Calculated properties

With r2SCAN+rVV10, we obtain for the reaction Si-H + CH3OH → Si-OCH3 + H2 of one molecule with one Si-H bond in a-Si:H with 10 at.% H (H12Si108 model) (one 1.5 Å Si–H bond picked for a low transition state, attacked Si bonded to H at 1.50 Å and Si at 2.35, 2.45 and 2.49 Å, leaving H bonded to 1 Si) (remark: not checked against measurements; a learned potential made the glass; some cells of the glass have a lower form; counted from a lower form of the glass) a pre-reactive complex energy relative to the separated reactants (free molecule and empty glass) of -0.48 eV.